Computed values

C4 Cr1 Hf1 Si2 [No. 156] by MACE-MPA-0 (machine-learned potential) => volume 12.1 Å³ per atom
Ca1 Ge1 Rh1 Si2 [No. 107] by PET-OMat-S (machine-learned potential) => volume 18.1 Å³ per atom
AlAu [Cm] by r2SCAN+SOC => volume 16.4 Å³ per atom
Al1 La1 Sn1 [No. 187] by AM05+SOC => volume 25.7 Å³ per atom
ordered Mg₀.₈Zn₀.₂O [No. 139] by PET-OMat-S (machine-learned potential) => volume 9.8 Å³ per atom
Cu1 Mo2 Pt1 [No. 25] by PET-OMat-S (machine-learned potential) => volume 14.7 Å³ per atom
Au1 La1 O1 S1 [No. 67] by DFT-HSE06 => volume 19.6 Å³ per atom
As1 Nb1 P1 Ta1 [No. 7], +0.5% biaxial strain in the (010) plane by SOGGA => volume 16.3 Å³ per atom
Ta4AlSi [I422] by DFT-PBEsol => volume 16.3 Å³ per atom
Co3 Ga4 Mn1 [No. 123], +3% uniaxial strain along [001] by DFT-PBEsol => volume 11.9 Å³ per atom
Al1 Co2 Cr1 [No. 225], -1% biaxial strain in the (001) plane by PET-OMat-S (machine-learned potential) => volume 11.5 Å³ per atom
Al5 Mo1 Ti2 [No. 25] by DFT-r2SCAN => volume 15.5 Å³ per atom
C2 Ta1 [No. 191] by rev-vdW-DF2 => volume 9.0 Å³ per atom
As5 In6 N1 [No. 157], +1% biaxial strain in the (10-10) plane by BEEF-vdW => volume 27.7 Å³ per atom
Al1 Mg1 Rh2 [No. 225] by DFT-PBEsol => volume 13.7 Å³ per atom
As2 Mg2 Na1 Rb1 [No. 99] by PET-OMat-S (machine-learned potential) => volume 27.7 Å³ per atom